{"formula": "Gd2V2O7", "sg": "Fd-3m", "xc": "r²SCAN+U", "remark": "has imaginary modes", "most imaginary phonon frequency [cm-1]": -324}
{"formula": "Hf2TiNi4Sb4", "sg": "I-42m", "case": "holes", "xc": "HSE06+SOC", "Seebeck coefficient at 600 K (doping 1e+18 per cm³) [μV/K]": 601, "Seebeck coefficient at 600 K (doping 1e+19 per cm³) [μV/K]": 423, "Seebeck coefficient at 600 K (doping 1e+20 per cm³) [μV/K]": 232, "Seebeck coefficient at 600 K (doping 1e+21 per cm³) [μV/K]": 107}
{"formula": "Ba2CuO2Br", "sg": "No. 166", "case": "evaluated at temperature T = 300 K", "xc": "r²SCAN+rVV10", "frequency below which heat is carried (50%) [cm-1]": 50, "frequency below which heat is carried (90%) [cm-1]": 89}
{"formula": "LiTlHPO3", "sg": "No. 5", "xc": "r²SCAN+rVV10 and r²SCAN", "mean longitudinal polar phonon [meV]": 33}
{"formula": "beta-KCeF4", "xc": "r²SCAN+U", "rms displacement along one axis at 0 K (K) [Å]": 0.059, "rms displacement along one axis at 0 K (Ce) [Å]": 0.034, "rms displacement along one axis at 0 K (F) [Å]": 0.064}
{"formula": "SrTaO2N", "sg": "No. 9", "case": "evaluated at temperature T = 600 K", "xc": "r²SCAN", "cubic forces at classical thermal displacements percent of harmonic": 20, "four phonon percent of heat carrying phonons scattering": 19, "tunnelling percent of conductivity": 28}
{"formula": "Bi3CuS5", "sg": "No. 12", "case": "conduction-band electrons", "xc": "HSE06+SOC", "highest power factor over relaxation time (300 K) [×10¹⁰ W/(m K² s)]": 5.1, "highest power factor over relaxation time (600 K) [×10¹⁰ W/(m K² s)]": 8.9, "highest power factor over relaxation time (900 K) [×10¹⁰ W/(m K² s)]": 12}
{"formula": "Y3IrO6", "sg": "No. 148", "xc": "r²SCAN", "static dielectric constant": 13.3}